First-principles data

When Gd₃FeO₆ (Cmc2₁) (temperature: 300, mass of: Gd, mass: 89.0) is calculated with Boltzmann equation in r2SCAN, with Gd's mass set to 89, the mean relative phonon linewidth at 300 K (BTE, r2SCAN, one element's mass changed) is 1.98 %, the coherence fraction κC/(κP + κC) at 300 K from r2SCAN BTE calculations with one element's mass modified is 8.88 %, the relative weight of four-phonon processes in the scattering of heat-conducting phonons at 300 K after changing the mass of one atomic species (r2SCAN Boltzmann transport) is 4.2 % and the Λ50 at 300 K (phonon BTE, r2SCAN, mass of one element changed) is 50.7 nm.
When MnTeO₃ (Pnma) is calculated with r2SCAN+U, the bulk elastic modulus is 86 GPa.
When Al2SiSe (I-42d) is calculated with r2SCANh, the total magnetic moment per atom is 0.00 μB/atom.
When V₂SiO₅ (I4₁/amd) is calculated with DFT (r2SCAN), the crystal density is 3.90 g/cm^3, the energy above the lowest-energy combination of other phases is 6 meV/atom and the cohesive energy is 6.31 eV atom⁻¹.